{"compound": "monoclinic Pt₂SnO₆", "space_group": "Pm, No. 6", "method": "r2SCAN, from the elastic constants", "longitudinal sound velocity v_l (polycrystalline average) [km s⁻¹]": 4.09, "polycrystalline shear wave velocity v_s [km s⁻¹]": 2.26, "θ_D from the elastic constants C_ij [K]": 270}
{"compound": "rhombohedral MgSi₂P₂Cl₂", "space_group": "R3̄m, No. 166", "method": "r2SCAN+rVV10, from the elastic constants", "longitudinal sound velocity v_l (polycrystalline average) [km s⁻¹]": 5.14, "polycrystalline shear wave velocity v_s [km s⁻¹]": 3.04, "θ_D from the elastic constants C_ij [K]": 300}
{"compound": "monoclinic ScGa₃HO₅", "space_group": "C2/m, No. 12", "method": "r2SCAN, from the elastic constants", "longitudinal sound velocity v_l (polycrystalline average) [km s⁻¹]": 5.18, "polycrystalline shear wave velocity v_s [km s⁻¹]": 2.77, "θ_D from the elastic constants C_ij [K]": 359}
{"compound": "monoclinic CsRbAl₆Ge₂Sb₄", "space_group": "Pm, No. 6", "method": "r2SCAN, from the elastic constants", "longitudinal sound velocity v_l (polycrystalline average) [km s⁻¹]": 4.19, "polycrystalline shear wave velocity v_s [km s⁻¹]": 2.21, "θ_D from the elastic constants C_ij [K]": 235}